First-principles data

crystal; space group; system; method; remark; result
the aqueous cleavage of the Si-O bond of Si(OH)3-OTi(OH)3 (a cluster model of a silicate of Ti) by H3PO4; -; 3 further explicit waters, etchant at 1 mol/L, associative path; B3LYP-D4/C-PCM; "this method missed its lab check; the metal has fewer neighbors than in many solids, so may react far more easily than its film; the metal may hold too few waters; forms with a further bridge, which can be much lower, were left out"; Gibbs energy rise at 25 °C (between the two points that set ωB97M-V's barrier) 59.1 kJ/mol
cubic Y2O3; Ia-3; Si on Y's site, on the Y site with 6 O neighbours at a mean 2.28 Å, net spin 0 μB at charge -1 and 1 μB at charge -2, in a metastable form at charge -1; HSE06; it has rearranged away from the named sites; "transition level above valence band (-1/-2) 4.81 eV; transition level below conduction band (-1/-2) 0.84 eV"
P on C's site with added H near the interface of SiO2 on 4H-SiC(11-20); -; 2.1 Å into the 4H-SiC from interface 1; HSE06; "one site in one model; its depth differs with its charge"; "net spin moment (charge state +1) 1 μB; largest Hirshfeld spin of one atom, on C (charge state +1) 0.54 μB"
OH-terminated m-ZrO2(-111) (4.5 bridging OH nm⁻²); -; N atom (bonded to H, C and Si, and to Zr of the surface) of intact adsorbed SiH2(NHtBu)2, coverage 0.75 per nm²; PBEsol ΔSCF on r²SCAN+rVV10 geometries; "not checked against measurements; a bond of the surface opens"; core-level N 1s binding-energy shift (relative to N bonded to H, C and Si in gaseous SiH2(NHtBu)2) -0.56 eV
Si–N bond-breaking reaction between H2F3⁻ and a cluster mimicking silicon nitride (Si(NHSiH3)(NH2)2-NHSiH3) under aqueous conditions; -; 3 further explicit waters, etchant at 1 mol/L, associative path; ωB97M-V/SMD//B3LYP-D4; "this method missed its lab check; probably overstates the barrier, as another protonated group would leave first; ωB97M-V's Si-N barriers are far below those from measured etch rates"; "gas-phase electronic part of the Gibbs energy barrier at 25 °C 65.1 kJ/mol; continuum solvation part of the Gibbs energy barrier at 25 °C -29.1 kJ/mol; zero-point part of the Gibbs energy barrier at 25 °C 3.4 kJ/mol; thermal enthalpy part of the Gibbs energy barrier at 25 °C -2.7 kJ/mol; entropic (-TΔS) part of the Gibbs energy barrier at 25 °C 5.3 kJ/mol"
InAs (space group F-43m) doped with Sn to 1.1×10²¹ cm⁻³ (6.25% substitution of As); -; periodic array of neutral dopants, at the undoped r2SCAN+rVV10 lattice, no spin-orbit coupling; r2SCAN; not checked against measurements; Fermi level below the valence band edge (undoped host with as many holes in jellium) 0.280 eV
Li atom occupying an Ru site in amorphous Ru70Ta30; -; mean over sites; PBEsol on r²SCAN geometries; "not checked against measurements; a learned potential made the glass; only 2 sites gave a value; sites were chosen for an easy hop of the host's atom"; "binding energy to a neighbouring Ru vacancy (positive if they attract) 0.07 eV; barrier to hop into a neighbouring Ru vacancy 0.09 eV"
amorphous In-Ga-Zn oxide (In:Ga:Zn = 1:4:1); -; "O atom (bonded to 3 Ga; 3.75 Å from the defect) at an O vacancy holding two H (charge +2; as one H on metal and a hydroxyl; the missing O was bonded to 2 Ga and 1 Zn; nearest metals Ga at 1.9 Å, Ga at 2.2 Å, Zn at 2.6 Å, Ga at 3.0 Å and Ga at 3.6 Å)"; HSE06 on r²SCAN geometries; "such values missed their lab check; a learned potential made the glass"; quadrupole coupling C_Q of ¹⁷O 6.52 MHz
α-cristobalite SiO2(101) slab bearing 4.9 single silanols (≡Si-OH) per square nanometer of surface; -; "band of the Hf-O stretch of O bonded to Hf and Si (mixed with the Si-O stretch of O bonded to Hf and Si; one mode per cell) at the reacting site after the step Hf-O-H* + SiH3(NiPr2) → Hf-O-SiH3* + HNiPr2 (earlier: HfCl4 binds at O-H and loses Cl as HCl, then H2O replaces the grafted group's Cl with OH, releasing HCl (three times)), 1.6 nm² cell"; rev-vdW-DF2; "such values missed their lab check in r2SCAN+rVV10; the product may have lower forms; less sure, as it couples to atoms that were held"; harmonic wavenumber 381 cm-1
amorphous In-Ga oxide (In:Ga = 1:2); -; "H atom (neighbours Ga at 1.55 Å (which has 4 O); nearest O at 2.75 and 2.82 Å; H at 2.13 Å) at an O vacancy holding two H (charge +2; as one H on metal and a hydroxyl; the missing O was bonded to 2 In and 1 Ga; nearest metals Ga at 1.9 Å, In at 2.7 Å, Ga at 3.0 Å, Ga at 3.2 Å and In at 3.4 Å)"; r2SCAN; "such values missed their lab check, which had only other elements; a learned potential made the glass"; "quadrupole coupling C_Q of ²H 0.075 MHz; field-gradient asymmetry η 0.04"
MoN; Pnma, no. 62; interstitial Ta (Ta(i)) diffusion, axes b < c < a; r2SCAN; -; "Bader charge of Ta (at the transition state) 1.55 e; magnetic moment of Ta (at the transition state) 0 μB; relaxation volume (at the transition state) 24.5 Å³; shortest Ta-N distance (at the transition state) 1.95 Å; shortest Ta-Mo distance (at the transition state) 2.50 Å"
MgZn3Se4; P-43m; Ag on Mg's site, an ordered alloy; HSE06; "less sure for a partly filled d or f shell; the host's gap may be too narrow"; "transition level above valence band (+1/0) 0.20 eV; transition level below conduction band (+1/0) 2.44 eV; transition level above valence band (0/-1) 0.61 eV; transition level below conduction band (0/-1) 2.03 eV"
PtAl2; Fm-3m, no. 225; fluorite-type structure, under a constant hydrostatic pressure of 4 GPa, in shear on (001) along [110], other stresses relaxed, stress and strain counted from the hydrostatic state; r2SCAN; past the first instability in r2SCAN; "true shear stress (at 31.5% shear strain) 10.7 GPa; true shear stress (at 35% shear strain) 12.3 GPa"
(0001) face of beta-Si3N4 carrying 6.0 NH2 and 6.0 NH groups per square nanometer; -; "etch step (*N)SiF3 + COF2(g) → *N(COF) + SiF4(g) (COF2 breaking the last Si-N back bond; once the site has reacted with 2 HF; the site also has a dative bond), 1.50 nm² cell"; HSE06-D3(BJ)//r²SCAN+rVV10; the reference surface relaxed to a lower form; "computed gap of the thin slab with its surface states (before the step) 4.73 eV; highest occupied level of the slab (before the step, relative to vacuum) -5.71 eV; lowest unoccupied level of the slab (before the step, relative to vacuum) -0.98 eV"
an O vacancy near the interface of Al2SiO5 on GaN(0001); -; 5.0 Å into the amorphous Al2SiO5 from interface 1, the Ga face, (0001), of GaN against Al2SiO5, at a site bonded to 2 Al + 1 Si, Fermi level at the VBM of GaN, against O2 molecules; HISS; "one site in one model; not checked against measurements"; "formation energy (charge +1) 3.72 eV; formation energy (charge 0) 6.17 eV"
the reaction Rh(CH2CHCH2)3* → Rh(CH2CHCH2)2* + CH2CHCH2* on Rh(111) precovered with 1.9 CH2CHCH2 per nm²; -; 1.57 nm² cell; rev-vdW-DF2; "this method missed its lab check on clean surfaces' barriers; the barrier may be far too high, as the path may not begin at the reactant's lowest pose; DFT didn't follow the whole path"; activation barrier from the adsorbed reactant 0.71 eV
ligand-exchange pathway from ZrH2Cl2 + SiH4 to ZrH3Cl + SiH3Cl in the gas phase; -; -; transition-state theory with Eckart tunneling on PBE0-D3(BJ)//ωB97X-D3(BJ); not checked against measurements; "log10 of the rate constant in cm³ molecule⁻¹ s⁻¹ (100 °C, high-pressure limit) -27.7; log10 of the rate constant in cm³ molecule⁻¹ s⁻¹ (200 °C, high-pressure limit) -24.0; log10 of the rate constant in cm³ molecule⁻¹ s⁻¹ (300 °C, high-pressure limit) -22.0; log10 of the rate constant in cm³ molecule⁻¹ s⁻¹ (400 °C, high-pressure limit) -20.7"
parallel bilayer of GaSe-type InS midway between AbbA BccB and AbbA CaaC stacking; -; sites lettered from the bottom, anions in capitals; optB86b-vdW; not checked against measurements; "energy relative to AbbA BccB stacking 19.94 meV per unit cell; interlayer spacing between the facing atomic planes 3.078 Å"
dicobalt hexacarbonyl tert-butylacetylene adsorbed on bare RuAl(110); -; coverage 1.00 per nm², intact; vdW-DF2; "partly dissociated, with a bond stretched by over 18%; at best metastable, as a reacted form is lower in r2SCAN+rVV10"; shortest bond from adsorbate C to surface Ru 2.00 Å
3C-SiC; -; complex of an Al atom occupying a Si lattice site and an Al atom occupying a Si lattice site (Al(Si)–Al(Si)), 3C polytype, charge -1, spin 1/2, about C2v symmetry, nucleus: Si with 4 C at 1.85 to 1.89 Å, 3.57 Å from the atom with the most spin, mean of 4 alike; PBEsol on HSE06 geometries; the isotropic part lacks core polarization; "isotropic ²⁹Si hyperfine coupling a 5.77 MHz; axial ²⁹Si hyperfine coupling b (A∥ = a + 2b) -0.20 MHz"
monoclinic HfO2; -; complex of a Mg atom occupying a Hf lattice site and a Li interstitial defect (Mg(Hf)–Li(i)), charge 0, spin 1/2, about C1 symmetry; PBEsol on HSE06 geometries; this charge is never the stable one; "net spin on all the Hf atoms -0.03 electrons; net spin on all the Li atoms 0.00 electrons; net spin on all the Mg atoms 0.00 electrons; net spin on all the O atoms 1.04 electrons"
gaseous ScEt3; -; name: triethylscandium; binary-encounter-Bethe (BEB) theory on G0W0 levels//ωB97X-D3(BJ); not checked against measurements; "electron-impact ionization rate coefficient (Maxwellian electrons, kT = 2 eV) 1.2e-15 m³/s; electron-impact ionization rate coefficient (Maxwellian electrons, kT = 3 eV) 7.6e-15 m³/s; electron-impact ionization rate coefficient (Maxwellian electrons, kT = 5 eV) 4e-14 m³/s; electron-impact ionization rate coefficient (Maxwellian electrons, kT = 10 eV) 1.8e-13 m³/s"
bare anatase TiO2(101); -; "F atom (bonded to Mo; F-Mo 1.83 Å; one of 2 alike) of intact adsorbed MoF6, coverage 0.86 per nm²"; r²SCAN on r²SCAN+rVV10 geometries; at best metastable, as a reacted form is lower; "Bader charge of F (ground state) -0.53 e; Bader charge of F (with the core hole, counting its charge) 0.05 e; adsorbate's gain of Bader electrons with the core hole (which overstates the charge transfer) 0.25; range of the initial-state F 1s shifts over the like atoms (highest less lowest) 0.07 eV"
the reaction Ru(EtCp)(dmpd)* → Ru(cyclo[C(CH2CH3)CCHCHCH])(dmpd)* + H* on Ru(10-15) precovered with 1.2 dmpd per nm²; -; 1.69 nm² cell, dmpd: 2,4-dimethylpentadienyl; rev-vdW-DF2; this method missed its lab check on clean surfaces' barriers; "activation barrier from the adsorbed reactant 0.25 eV; energy of the transition state relative to the gas-phase reactant -1.92 eV"